Calculated properties

r2SCAN+rVV10//rev-vdW-DF2 run on H abstraction from H2O* by Me-amd* yielding OH* and HMe-amd* on the (10-11) surface of ruthenium, HMe-amd: N,N'-dimethylacetamidine, Me-amd: N,N'-dimethylacetamidinate (remark: the same calculation in rev-vdW-DF2 missed its lab check) finished: activation barrier from reactants adsorbed at infinite separation = 0.53 eV
r2SCAN+rVV10//rev-vdW-DF2 run on reaction Mo((CH3)3CN)2Cl2* + Al(CH3)2* → Mo((CH3)3CN)2Cl* + Al(CH3)2Cl* on Mo(110) (remark: the same calculation in rev-vdW-DF2 missed its lab check; a lower path, on which other bonds change too, may exist; the barrier may be far too high, as the path may not begin at the reactant's lowest pose; further bonds break past the saddle) finished: activation barrier from reactants adsorbed at infinite separation = 0.68 eV